First-principles data

When an In atom (with a share of the trapped electrons; neighbours O at 2.09 and 2.35 Å; nearest metal Zn at 2.77 Å; 1.39 Å from the defect) at an O vacancy (charge 0; the missing O was bonded to 2 In and 2 Zn; nearest metals In at 1.4 Å, Zn at 1.8 Å, In at 2.4 Å, Zn at 2.8 Å and In at 3.8 Å) in amorphous InGaZnO4 is calculated with HSE06 ΔSCF on r²SCAN geometries (remark: not checked against measurements; a learned potential made the glass), the indium 3d core-level binding energy minus its mean value in the film without defects is -0.25 eV.